r2SCAN+rVV10 gives ZrO2:Mn (Pca2₁, 3.12% cation-site substitution, 1.56% of O sites vacant for charge balance) (unstressed, one Zr31MnO63 SQS, uniform polarization inversion, polar → tetragonal → reversed polar) (remark: not checked against measurements) an energy barrier to polarisation reversal, ΔEb of 32.3 meV per formula unit, an energy difference between the reversed and initial states at fixed dopant positions of 9.2 meV per formula unit and a Ps along c (ΔP/2) of 49.5 μC/cm².
HSE06 on r2SCAN+rVV10 geometries gives cation–anion codoped Pca2₁ HfO2 (La on 3.12% of cation sites, F on 1.56% of anion sites) (unstressed, one Hf31LaO63F SQS, uniform polarization inversion, polar → tetragonal → reversed polar) (remark: not checked against measurements; the tetragonal structure is distorted) an energy barrier to polarisation reversal, ΔEb of 78.7 meV per formula unit.
DFT-LDA gives ZrO2:Lu (Pca2₁, 12.5% cation-site substitution, 3.12% of O sites vacant for charge balance) (0 GPa, one Zr28Lu4O62 quasirandom supercell, lowest of the unconstrained ferroelectric switching paths found, 32 formula units) (remark: not checked against measurements) an energy barrier to polarisation reversal, ΔEb of 2.6 meV per formula unit.
HSE06 on r2SCAN+rVV10 geometries predicts that wurtzite Al0.67Sc0.33N with La on 16.7% of the cation sites ((0001) film at +1% biaxial strain, one quasi-random Al24Sc16La8N48 cell, lowest unconstrained path found for polarization reversal in 48 formula units) (remark: not checked against measurements) has an energy barrier to polarisation reversal, ΔEb of 24.7 meV per formula unit.
r2SCAN meta-GGA predicts that Hf0.5Zr0.5O2:Ca (Pca2₁, 3.12% cation-site substitution, 1.56% of O sites vacant for charge balance) ((001)-oriented film at -1% epitaxial strain, biaxial, one Zr16Hf15CaO63 special quasirandom structure, uniform switching through the Pbcm phase, oxygen ions passing through the cation planes) (remark: not checked against measurements) has an energy barrier to polarisation reversal, ΔEb of 158.9 meV per formula unit, an energy difference between the reversed and initial states at fixed dopant positions of 0.9 meV per formula unit and a Ps along c (ΔP/2) of 66.2 μC/cm².
r2SCAN+rVV10 gives wurtzite AlN with Sc on 16.7% of the cation sites, with the dopants filling adjacent basal planes in turn (stress-free, Al40Sc8N48 cell, lowest unconstrained path found for polarization reversal in 48 formula units) (remark: not checked against measurements) an energy barrier to polarisation reversal, ΔEb of 78.5 meV per formula unit.
r2SCAN meta-GGA predicts that Gd-doped wurtzite GaN with Gd on 25% of cation sites (fully relaxed, one Ga36Gd12N48 SQS, uniform switching through the layered hexagonal (P6_3/mmc) structure) (remark: not checked against measurements) has an energy barrier to polarisation reversal, ΔEb of 340.4 meV per formula unit and an energy difference between the reversed and initial states at fixed dopant positions of 10.2 meV per formula unit.
r2SCAN+rVV10 gives polar orthorhombic (Pca21) ZrO2 with Sr on 3.12% of the cation sites and compensating vacancies on 1.56% of the O sites ((001) film at -1% biaxial strain, one quasi-random Zr31SrO63 cell, lowest unconstrained path found for polarization reversal in 32 formula units) (remark: not checked against measurements) an energy barrier to polarisation reversal, ΔEb of 28.8 meV per formula unit.